Simulation summary

formula & space group & system & theory & remark & result \\
\hline
ZrPd$_{5}$As & No. 123 & neutral point defect As$_{Pd}$ (11-fold site), 28-atom supercell & optB88-vdW & - & electronic density of states near the Fermi level (within about 0.4 eV) 0.463 states/eV per atom \\
Ca$_{2}$PdAu$_{3}$In$_{2}$ & No. 156 & neutral point defect V$_{Au}$ (next to 1 Au, 4 Ca, 3 In and 3 Pd), 32-atom supercell & DFT-PBEsol & - & electronic density of states near the Fermi level (within about 0.4 eV) 0.447 states/eV per atom \\
Ir$_{3}$RhSi$_{4}$ & No. 6 & neutral point defect Ir$_{i}$, 32-atom supercell, referenced to the pure elements & DFT (r2SCAN) & doubtful: a label or description may not fit the structure that was computed & E$_{f}$ 3.1 eV \\
Sc3Pd2Ga4 & P-6 & - & hybrid DFT (HSE06) & - & ΔH$_{f}$ -0.9 eV atom⁻¹ \\
HfScNi$_{2}$Al$_{10}$ & No. 139 & - & PET-OMat-S (machine-learned potential) & - & ΔH$_{f}$ -0.5 eV atom⁻¹ \\
BaIrRhGa5 & C2/m & - & r²SCAN+SOC & doubtful: it includes the strain energy of another functional's geometry & ΔH$_{f}$ -0.6 eV atom⁻¹ \\
Ga$_{7}$P$_{4}$As$_{3}$ & No. 8 & point defect Si$_{Ga}$ (site 7 of 7), 1-in-14 replacement & hybrid DFT (HSE06) & - & computed largest energy gap near the Fermi level 1.657 eV; computed gap between the highest occupied and lowest unoccupied levels 0.000 eV \\
(11-20)-oriented ilmenite-type calcium tin oxide surface & - & 11.0 Å thick film & SCAN+rVV10 & - & electron affinity χ 3.7 eV \\
Pb$_{2}$CdSn$_{2}$S$_{5}$ & No. 166 & - & r²SCAN+rVV10+SOC & - & computed band gap E$_{g}$ 0.2 eV \\
TaMoRuRh5 & Amm2 & - & DFT (LDA) & - & electronic density of states near the Fermi level (within about 0.4 eV) 0.676 states/eV per atom \\
MgCd$_{2}$HgTe$_{4}$ & No. 6 & point defect S$_{Te}$ (next to 1 Cd, 2 Hg and 1 Mg), 1-in-16 replacement & DFT (r2SCAN) & - & substitution energy E$_{sub}$ -0.3 eV \\
(0 0 1)-oriented Ti$_{6}$Ru$_{5}$Ir surface & No. 71 & 6.5 Å thick film & DFT (r2SCAN) & - & work function Φ 4.6 eV \\
CdPd$_{3}$O$_{4}$ & No. 223 & neutral point defect V$_{Pd}$, 32-atom supercell & hybrid DFT (HSE06) & - & electronic density of states near the Fermi level (within about 0.4 eV) 0.189 states/eV per atom \\
MgPbS2 & C2/m & (100) surface, 5.6 Å film & DFT (r2SCAN) & - & computed minimum direct band gap 2.585 eV \\
TaAlN2 & P3m1 & (11-20) surface, 7.8 Å film & DFT (r2SCAN) & - & γ$_{surf}$ 1.3 J m-2 \\
YGeBi & No. 63 & - & hybrid DFT (HSE06) & - & electronic density of states near the Fermi level (within about 0.2 eV) 0.303 states/eV per atom \\
Ba$_{3}$Zn$_{4}$Ga$_{2}$ & No. 12 & - & DFT (r2SCAN) & doubtful: the cells may differ in a second way, such as a distortion that only some of them made, so their differences needn't come from the stated change & electronic density of states near the Fermi level (within about 0.4 eV) 0.764 states/eV per atom \\
Hf2Ge & I4/mcm & Y substituting for Hf, 1 in 16 & DFT (r2SCAN) & - & substitution energy E$_{sub}$ 0.7 eV \\
La2PdGe2 & C2/m & - & DFT-PBEsol & - & average volume per atom 24 A^3/atom \\
(1 0 0)-oriented Y$_{4}$Sc$_{3}$ surface & No. 139 & 8.5 Å thick film & PET-OMAD-S (machine-learned potential) & - & γ$_{surf}$ 1.1 J m-2 \\
Ge$_{3}$PO$_{4}$F$_{3}$ & No. 1 & - & SevenNet-l3i5 (machine-learned potential) & - & ΔH$_{f}$ -1.9 eV atom⁻¹ \\
Sr$_{4}$RuFe$_{3}$O$_{12}$ & No. 123 & neutral point defect V$_{Fe}$ (site 1 of 3), 40-atom supercell & HSE03 & - & net spin magnetic moment per cell 24 μB; max. atomic spin moment m$_{s}$ 3.308 μB \\
Ca2Ga2O5 & Ima2 & Pb substituting for Ca, 1 in 8 & r²SCAN+rVV10 & - & substitution energy E$_{sub}$ 4.9 eV \\
Sc$_{2}$AlN & No. 194 & point defect C$_{N}$, doped with 12.5% carbon & HSEsol & - & electronic density of states near the Fermi level (within about 0.4 eV) 0.408 states/eV per atom \\